Calculated properties

Q: What does r2SCAN+rVV10 give for CF₃ on clean monoclinic HfO₂(1̄11) (molecular adsorption, coverage 0.76 nm⁻²)?
A: The closest bonding distance of adsorbate F to surface Hf is 2.42 angstrom, the closest bonding distance of adsorbate C to surface O is 1.28 angstrom and the largest adsorption-induced change in C-F bond length is 0.116 angstrom.